DFT results

compound; symmetry; case; functional; remark; result
monoclinic HfO₂; P2₁/c; point defect Ni(Hf), charge +1, spin 1/2, about C1 symmetry, nucleus: O with 1 Ni at 1.95 Å and 2 Hf at 2.37 to 2.40 Å, with the most spin; DD-PBE0 on HSE06 geometries; "a lower, rearranged state exists; the ground state is unsure"; "isotropic part of the ¹⁷O hyperfine tensor -54.4 MHz; b(¹⁷O) in A∥ = a + 2b -130 MHz; e²qQ/h for ¹⁷O -12.9 MHz; Voronoi spin population of the atom 0.906 electrons"
alpha-quartz SiO₂; P3₂21; As(Si)–C(Si), charge 0, spin 1/2, about C1 symmetry, nucleus: O with 1 C at 1.39 Å and 1 Si at 1.66 Å, 3.94 Å from the atom with the most spin; HSE06; this charge is never the stable one; "isotropic part of the ¹⁷O hyperfine tensor -3.82 MHz; b(¹⁷O) in A∥ = a + 2b -6.50 MHz; e²qQ/h for ¹⁷O -9.87 MHz; quadrupolar asymmetry parameter ηQ 0.39; Voronoi spin population of the atom 0.034 electrons; s contribution to the site's PAW-sphere spin magnetisation 0.001 electrons"
c-In₂O₃; -; Ga(In)–V(In), charge 0, spin 1/2, on the In site with 6 O at a mean 2.19 Å and the In site with 6 O at a mean 2.19 Å, about C1 symmetry, nucleus: O with 4 In at 2.17 to 2.23 Å, 3.6 Å from the atom with the most spin; r²SCAN on HSE06 geometries; in a test radical the isotropic part was over 25% off the all-electron value; "isotropic part of the ¹⁷O hyperfine tensor -6.42 MHz; b(¹⁷O) in A∥ = a + 2b -4.05 MHz"
sapphire (Al₂O₃); -; point defect F(O), charge 0, spin 1/2, about C2 symmetry, nucleus: O with 4 Al at 1.86 to 1.99 Å, 1.89 Å from the atom with the most spin, mean of 2 alike; HSE06; this charge is never the stable one; "isotropic part of the ¹⁷O hyperfine tensor -41.1 MHz; b(¹⁷O) in A∥ = a + 2b -1.97 MHz; e²qQ/h for ¹⁷O 2.39 MHz; quadrupolar asymmetry parameter ηQ 0.57; Voronoi spin population of the atom 0.019 electrons; s contribution to the site's PAW-sphere spin magnetisation 0.004 electrons"